DFT results

Within DFT-HSE06, the In 3d5/2 core level of In3S4 (space group Fd-3m) is found to have a binding energy with respect to E_F of 442.09 eV.
Within DFT-r2SCAN, sillenite-type Bi12GeO20 is found to have an electron Fröhlich parameter α_e of 2.63, an electron polaron binding energy E_p of 124 meV, a hole Fröhlich coupling constant of 2.94, an E_b (hole polaron) of 139 meV, a hole effective mass including the polaron correction of 2.5 m_e and an effective LO phonon energy ħω_LO of 46 meV.
Within r²SCAN with spin–orbit coupling, MgSb2Se4 (space group C2/m) (remark: The undoped crystal's own electrons and holes change the coefficient by 10 μV/K or more up to 10¹⁸ per cm³ at 900 K, and the second set's often at heavier doping and lower temperature too. Those values hang on the gap, and on giving electrons and holes the same relaxation time. r2SCAN usually makes a gap too narrow. HSE06 gives these bands a gap of 1.21 eV) is found to have a 600 K intrinsic carrier concentration of 4.6e+15 per cm³ and a 900 K intrinsic carrier concentration of 1.8e+17 per cm³.
TlPTeO5 (space group P-1) (at a temperature of 300 K) was studied in DFT-r2SCAN, where its cubic anharmonic force as a percentage of the harmonic force at classical thermal displacements equals 13, its four-phonon share of heat-carrying phonon scattering in per cent equals 20 and its 100 × κ_C/(κ_P + κ_C) equals 23.